ST12 germanium, (001) face, H-terminated 5.4 Å slab / DFT-HSE06 / calculated E_gap 2.5 eV
hafnium germanate (space group C2/m) / DFT-r2SCAN / calculated E_gap 4.1 eV
AlGa₂P₃ (space group Imm2), (100) face, 5.8 Å thin film / HSE06@PBE / calculated E_gap 1.1 eV
seifertite (silica) / DFT-r2SCAN / calculated E_gap 6.7 eV; vs experiment: SiO2 (phase not stated): band gap 9.0 eV (300 K)
AlInO₃ (space group R32) / DFT-HSE06 / calculated E_gap 4.4 eV
LaP₂Pd₂ (space group Fmmm) / DFT (LDA) / calculated E_gap 0.0 eV
Br₂CsK (space group R3̄m), (112̄0) face, 7.4 Å thin film / HSE06@PBE / calculated E_gap 4.6 eV
CoRu (space group P2/m), (001) face, 12.7 Å thin film / DFT-PBE / calculated E_gap 0.0 eV
MnNi₆Pt (space group P4/mmm) / DFT-r2SCAN / calculated E_gap 0.0 eV
In3PSb2 (space group Imm2), (010) surface, 20.1 Å film / PBE+D3(BJ) / calculated E_gap 0.2 eV
TlGaSeTe (space group P3m1), sheet, 1 layer / DFT (LDA) / calculated E_gap 1.2 eV
CrHfN₃Nb (space group P3m1) / DFT-r2SCAN / calculated E_gap 0.4 eV
Au₅Li₂ (space group C2/m), (110) face, 8.0 Å thin film / DFT-PBE / calculated E_gap 0.0 eV
wurtzite GeSi / HSE06@PBE / calculated E_gap 0.9 eV; vs experiment: Si0.5Ge0.5 (alloy, amorphous): optical gap 1.43 eV (film, hydrogenated a-Si,Ge:H, about 50 at.% Ge, magnetron sputtered, Tauc plot)
GeInO₇SiY (space group P1) / HSE06@PBE / calculated E_gap 4.8 eV
PtS₈SnZr₂ (space group C2/m) / DFT-HSE06 / calculated E_gap 1.3 eV